First-principles data

NbMo2CrO6 (R3), on the lattice of VMo2CrO6 by r2SCAN meta-GGA (remark: doubtful) → density of states N(E) averaged over approximately EF ± 0.2 eV 0.202 states/eV per atom, DOS spin polarization near EF -77.22 %
AuCa4 (Pm-3m, #221) by DFT-LDA → density of states N(E) averaged over approximately EF ± 0.2 eV 1.025 states/eV per atom
Zn6IrCa2 (P-3m1, #164) by r2SCAN meta-GGA (remark: doubtful) → density of states N(E) averaged over approximately EF ± 0.2 eV 0.315 states/eV per atom
CoIrRuNb (Pmmm, #47), (001) biaxial strain, ε = -1.6% by rMS-RPBEl → density of states N(E) averaged over approximately EF ± 0.2 eV 0.776 states/eV per atom, average Fermi velocity 4.160 10⁵ m/s, E_strained − E_unstrained 11.65 meV atom⁻¹, ⟨σ∥⟩ (tension positive) -8.346 GPa
AlCu2Pt (P2/m, #10) by LDA (VWN) → density of states N(E) averaged over approximately EF ± 0.2 eV 0.341 states/eV per atom, average Fermi velocity 6.509 10⁵ m/s
AuBa2 (R-3m, #166) by OFR2 → density of states N(E) averaged over approximately EF ± 0.2 eV 0.937 states/eV per atom, average Fermi velocity 3.748 10⁵ m/s
Ni2HfSi2 (I4/mmm, #139) by PBEsol+SOC → density of states N(E) averaged over approximately EF ± 0.2 eV 0.532 states/eV per atom
AlGa3P2Sb2 (P3m1, #156), uniaxially strained by +2% along [11-20] by SCAN → density of states N(E) averaged over approximately EF ± 0.2 eV 0.031 states/eV per atom